Calculated properties

When an indium atom occupying a tin lattice site (site 1 of 2) in Sn$_{2}$GeSi$_{11}$ (Cm, #8) (1/6 substitution) is calculated with MACE-MPA-0 (machine-learned potential), the substitution energy is 0.38 eV.
We ran revTPSS on a gallium atom occupying a germanium lattice site (site 5 of 5) in Sn$_{3}$Ge$_{5}$SeTe$_{7}$ (P1, #1) (1/10 substitution) (remark: doubtful: it includes the strain energy of another functional's geometry) and found that its substitution energy is -0.17 eV.